Simulation summary

B3LYP-D4/C-PCM gives the first transition state in the aqueous cleavage of the In-P bond of In(OH)2(H2O)-PH2 (a cluster model of InP) by water (no further explicit waters, etchant at 1 mol/L, hydrolysis; at this point: 2 H transfers) an In–P(leaving group) distance of 2.545 Å and a magnitude of the unstable-mode frequency of 1278 cm-1.